{"formula": "cubic Pt4MnSc", "sg": "F-43m, No. 216", "xc": "r2SCAN+rVV10", "N(E) within ~0.2 eV of EF [states/eV per atom]": 0.564, "DOS spin polarization near EF [%]": -33.81, "largest on-site spin moment [μ_B]": 4.350}
{"formula": "tetragonal Ir2FeNb", "sg": "P4/mmm, No. 123", "xc": "DFT (LDA)", "N(E) within ~0.2 eV of EF [states/eV per atom]": 0.794, "mean Fermi speed [10⁵ m/s]": 4.049, "DOS spin polarization near EF [%]": -29.10, "largest on-site spin moment [μ_B]": 0.685}
{"formula": "orthorhombic Mo2Cr2NbTa", "sg": "Imm2, No. 44", "xc": "WC", "N(E) within ~0.2 eV of EF [states/eV per atom]": 1.151}
{"formula": "tetragonal Mn5WTi4", "sg": "P4/mmm, No. 123", "xc": "DFT (LDA)", "N(E) within ~0.2 eV of EF [states/eV per atom]": 0.920, "largest on-site spin moment [μ_B]": 0.000}
{"formula": "rhombohedral Mo2Hf3C2N3", "sg": "R3m, No. 160", "case": "pressurized to 7.5 GPa", "xc": "r2SCAN+SOC", "N(E) within ~0.2 eV of EF [states/eV per atom]": 0.360}
{"formula": "tetragonal Ag2CaGeS4", "sg": "I-42m, No. 121", "case": "-1.5% [001] uniaxial strain, lateral dimensions fixed", "xc": "vdW-DF3-opt1", "N(E) within ~0.2 eV of EF [states/eV per atom]": 0.016}
{"formula": "trigonal CoMgK2H6", "sg": "P-3m1, No. 164", "case": "pressurized to 5 GPa", "xc": "DFT (LDA)", "N(E) within ~0.2 eV of EF [states/eV per atom]": 0.234}
{"formula": "hexagonal Al6Ga2Mn", "sg": "P-62m, No. 189", "case": "uniaxial strain ∥ [0001]: +1%", "xc": "BLYP", "N(E) within ~0.2 eV of EF [states/eV per atom]": 0.334}
{"formula": "tetragonal WSiSe", "sg": "P4/nmm, No. 129", "xc": "HSEsol", "N(E) within ~0.2 eV of EF [states/eV per atom]": 0.329}
{"formula": "tetragonal NiTl2H4", "sg": "I4/mmm, No. 139", "xc": "DFT (LDA)", "N(E) within ~0.2 eV of EF [states/eV per atom]": 0.241}
{"formula": "orthorhombic Pt2LaP", "sg": "Cmmm, No. 65", "xc": "DFT (PBEsol)", "N(E) within ~0.2 eV of EF [states/eV per atom]": 0.621}
{"formula": "rhombohedral Sn4Cu2Ni", "sg": "R-3m, No. 166", "case": "under biaxial strain of -1.5% in the (0001) plane", "xc": "DFT (PBEsol)", "N(E) within ~0.2 eV of EF [states/eV per atom]": 0.389, "E_strain [meV atom⁻¹]": 4.276, "mean in-plane stress (negative in compression) [GPa]": -2.429}
{"formula": "trigonal Al2Cu3PdZr2", "sg": "P3m1, No. 156", "xc": "DFT (PBEsol)", "N(E) within ~0.2 eV of EF [states/eV per atom]": 0.414}
{"formula": "Y3CuAg2Sn3", "sg": "P-62m", "case": "on the lattice of Y3CuAg2Al3", "xc": "DFT (r2SCAN)", "N(E) within ~0.2 eV of EF [states/eV per atom]": 0.517}
{"formula": "L12 Ni3Sn", "sg": "Pm-3m", "case": "-0.5% biaxial strain in the (001) plane", "xc": "OFR2", "remark": "doubtful: the average over energy may be far from the value at the Fermi level itself, and can even change the other way", "N(E) within ~0.2 eV of EF [states/eV per atom]": 0.679}
{"formula": "TaZrInAl", "sg": "P4mm", "xc": "DFT (PBEsol)", "remark": "doubtful", "N(E) within ~0.2 eV of EF [states/eV per atom]": 0.558, "mean Fermi speed [10⁵ m/s]": 3.953}
{"formula": "tetragonal Ga2NbHf2", "sg": "P4/mbm, No. 127", "case": "same cell size and shape as Ta2NbGa2", "xc": "SCAN+rVV10", "N(E) within ~0.2 eV of EF [states/eV per atom]": 0.734}
{"formula": "orthorhombic Au3AgNi2Cr2", "sg": "Fmmm, No. 69", "xc": "rVV10", "N(E) within ~0.2 eV of EF [states/eV per atom]": 0.731, "DOS spin polarization near EF [%]": 74.08, "largest on-site spin moment [μ_B]": 3.453}
{"formula": "orthorhombic Pd3PtNb2", "sg": "Pmm2, No. 25", "case": "under biaxial strain of -1.5% in the (100) plane", "xc": "DFT (r2SCAN)", "N(E) within ~0.2 eV of EF [states/eV per atom]": 0.605, "E_strain [meV atom⁻¹]": 8.537, "mean in-plane stress (negative in compression) [GPa]": -5.581}
{"formula": "SnTe", "sg": "Pm-3m", "case": "at 2 GPa", "xc": "MS2", "N(E) within ~0.2 eV of EF [states/eV per atom]": 0.684, "mean Fermi speed [10⁵ m/s]": 8.306}
{"formula": "tetragonal Co2Fe4SiGe", "sg": "P-4m2, No. 115", "case": "+6.75% shear, axes [001] and [100]", "xc": "DFT (PBEsol)", "N(E) within ~0.2 eV of EF [states/eV per atom]": 0.438, "DOS spin polarization near EF [%]": 38.65, "largest on-site spin moment [μ_B]": 2.633, "E_strain [meV atom⁻¹]": 22.95, "shear stress [GPa]": 10.05}
{"formula": "Ti2VSi3", "sg": "Amm2", "case": "-1% biaxial strain in the (010) plane", "xc": "DFT (r2SCAN)", "N(E) within ~0.2 eV of EF [states/eV per atom]": 0.576, "E_strain [meV atom⁻¹]": 2.242, "mean in-plane stress (negative in compression) [GPa]": -2.343}
{"formula": "orthorhombic Al2CuNi", "sg": "Imm2, No. 44", "case": "under biaxial strain of +2% in the (001) plane", "xc": "DFT (r2SCAN)", "N(E) within ~0.2 eV of EF [states/eV per atom]": 0.384, "mean Fermi speed [10⁵ m/s]": 6.641, "E_strain [meV atom⁻¹]": 7.994, "mean in-plane stress (negative in compression) [GPa]": 4.987}
{"formula": "orthorhombic RhOsLa2Si4", "sg": "Amm2, No. 38", "case": "+2% [100] uniaxial strain, lateral dimensions fixed", "xc": "DFT (PBEsol)", "N(E) within ~0.2 eV of EF [states/eV per atom]": 0.461, "E_strain [meV atom⁻¹]": 5.140, "uniaxial stress σ (positive in tension) [GPa]": 4.324}